DFT results

compound; space group; theory; result
KCoMnF₇; Imma, orthorhombic; r2SCAN+U; "degree of spin polarisation of a current flowing in the best direction 0.0 %; maximum altermagnetic splitting ΔE_max 0.00 eV; average altermagnetic spin splitting 0.000 eV; E(lowest non-altermagnetic order) − E(lowest altermagnetic order) -13.3 meV per magnetic atom"
Mn2CrSe3; P63/mcm; r²SCAN; "degree of spin polarisation of a current flowing in the best direction 0.0 %; maximum altermagnetic splitting ΔE_max 0.00 eV; average altermagnetic spin splitting 0.000 eV; E(lowest non-altermagnetic order) − E(lowest altermagnetic order) -8.8 meV per magnetic atom"
NaGeVO₄; Pnma, orthorhombic; r2SCAN+U; "degree of spin polarisation of a current flowing in the best direction 0.0 %; maximum altermagnetic splitting ΔE_max 0.00 eV; average altermagnetic spin splitting 0.000 eV; E(lowest non-altermagnetic order) − E(lowest altermagnetic order) -0.7 meV per magnetic atom"
V₂FeNiP₂; Pmc2₁, orthorhombic; r²SCAN; "degree of spin polarisation of a current flowing in the best direction 0.0 %; maximum altermagnetic splitting ΔE_max 0.00 eV; average altermagnetic spin splitting 0.000 eV; E(lowest non-altermagnetic order) − E(lowest altermagnetic order) 0.0 meV per magnetic atom"
β-Cu2P2O7; C2/m; r²SCAN; "degree of spin polarisation of a current flowing in the best direction 0.0 %; maximum altermagnetic splitting ΔE_max 0.00 eV; average altermagnetic spin splitting 0.000 eV"
vanadous chloride (VCl₂); Fd3̄m, cubic; r2SCAN+U+rVV10; "degree of spin polarisation of a current flowing in the best direction 0.0 %; maximum altermagnetic splitting ΔE_max 0.00 eV; average altermagnetic spin splitting 0.000 eV; E(lowest non-altermagnetic order) − E(lowest altermagnetic order) -0.7 meV per magnetic atom"
MnVF7; C2/m; r2SCAN+U; "degree of spin polarisation of a current flowing in the best direction 0.0 %; maximum altermagnetic splitting ΔE_max 0.00 eV; average altermagnetic spin splitting 0.000 eV; E(lowest non-altermagnetic order) − E(lowest altermagnetic order) -61.7 meV per magnetic atom"
MnRuO₄; P4̄2₁m, tetragonal; r2SCAN+U; "degree of spin polarisation of a current flowing in the best direction 0.0 %; maximum altermagnetic splitting ΔE_max 0.00 eV; average altermagnetic spin splitting 0.000 eV; E(lowest non-altermagnetic order) − E(lowest altermagnetic order) -59.9 meV per magnetic atom"
NaMo2O2(PO4)(P2O7); P-1; r2SCAN+U; "degree of spin polarisation of a current flowing in the best direction 0.0 %; maximum altermagnetic splitting ΔE_max 0.00 eV; average altermagnetic spin splitting 0.000 eV"
BaNdFe₂O₅; P4/mmm, tetragonal; r2SCAN+U; "degree of spin polarisation of a current flowing in the best direction 0.0 %; maximum altermagnetic splitting ΔE_max 0.00 eV; average altermagnetic spin splitting 0.000 eV"
Na₂Fe₂OS₂; I4/mmm, tetragonal; r2SCAN+rVV10; "degree of spin polarisation of a current flowing in the best direction 0.0 %; maximum altermagnetic splitting ΔE_max 0.00 eV; average altermagnetic spin splitting 0.000 eV; E(lowest non-altermagnetic order) − E(lowest altermagnetic order) -32.6 meV per magnetic atom"
Co₂O(PO₄); P1, triclinic; r2SCAN+U; "degree of spin polarisation of a current flowing in the best direction 0.0 %; maximum altermagnetic splitting ΔE_max 0.00 eV; average altermagnetic spin splitting 0.000 eV"
La2CoPtO6; P21/c; r2SCAN+U; "degree of spin polarisation of a current flowing in the best direction 0.0 %; maximum altermagnetic splitting ΔE_max 0.00 eV; average altermagnetic spin splitting 0.000 eV; E(lowest non-altermagnetic order) − E(lowest altermagnetic order) -4.5 meV per magnetic atom"
Ni₂(PO₄)F; C2/m, monoclinic; r2SCAN+U; "degree of spin polarisation of a current flowing in the best direction 0.0 %; maximum altermagnetic splitting ΔE_max 0.00 eV; average altermagnetic spin splitting 0.000 eV; E(lowest non-altermagnetic order) − E(lowest altermagnetic order) -6.1 meV per magnetic atom"
FeCH₃PO₃·H₂O; Pc, monoclinic; r2SCAN+rVV10; "degree of spin polarisation of a current flowing in the best direction 0.0 %; maximum altermagnetic splitting ΔE_max 0.00 eV; average altermagnetic spin splitting 0.000 eV; E(lowest non-altermagnetic order) − E(lowest altermagnetic order) -1.5 meV per magnetic atom"
La2FeIrO6; P21/c; r²SCAN; "degree of spin polarisation of a current flowing in the best direction 0.0 %; maximum altermagnetic splitting ΔE_max 0.00 eV; average altermagnetic spin splitting 0.000 eV; E(lowest non-altermagnetic order) − E(lowest altermagnetic order) -25.4 meV per magnetic atom"
NiVO(PO₄); C2/c, monoclinic; r²SCAN; "degree of spin polarisation of a current flowing in the best direction 0.0 %; maximum altermagnetic splitting ΔE_max 0.00 eV; average altermagnetic spin splitting 0.000 eV; E(lowest non-altermagnetic order) − E(lowest altermagnetic order) -11.7 meV per magnetic atom"
Mn₂PtO₆; P4₂/mnm, tetragonal; r2SCAN+U; "degree of spin polarisation of a current flowing in the best direction 0.0 %; maximum altermagnetic splitting ΔE_max 0.00 eV; average altermagnetic spin splitting 0.000 eV; E(lowest non-altermagnetic order) − E(lowest altermagnetic order) -15.8 meV per magnetic atom"
LiCo₂O₄; C2/c, monoclinic; r2SCAN+U; "degree of spin polarisation of a current flowing in the best direction 0.0 %; maximum altermagnetic splitting ΔE_max 0.00 eV; average altermagnetic spin splitting 0.000 eV; E(lowest non-altermagnetic order) − E(lowest altermagnetic order) -3.2 meV per magnetic atom"
Li₄FeCl₆F; F4̄3m, cubic; r2SCAN+U; "degree of spin polarisation of a current flowing in the best direction 0.0 %; maximum altermagnetic splitting ΔE_max 0.00 eV; average altermagnetic spin splitting 0.000 eV"
K2CuPdF6; I4/mmm; r²SCAN; "degree of spin polarisation of a current flowing in the best direction 0.0 %; maximum altermagnetic splitting ΔE_max 0.00 eV; average altermagnetic spin splitting 0.000 eV"
KAgVF7; Imma; r2SCAN+U; "degree of spin polarisation of a current flowing in the best direction 0.0 %; maximum altermagnetic splitting ΔE_max 0.00 eV; average altermagnetic spin splitting 0.000 eV"
Tl₂MnGeTe₄; I4̄2m, tetragonal; r2SCAN+rVV10; "degree of spin polarisation of a current flowing in the best direction 0.0 %; maximum altermagnetic splitting ΔE_max 0.00 eV; average altermagnetic spin splitting 0.000 eV"
Li₂SrMn₂N₂; I4₁/amd, tetragonal; r²SCAN; "degree of spin polarisation of a current flowing in the best direction 0.0 %; maximum altermagnetic splitting ΔE_max 0.00 eV; average altermagnetic spin splitting 0.000 eV; E(lowest non-altermagnetic order) − E(lowest altermagnetic order) -82.3 meV per magnetic atom"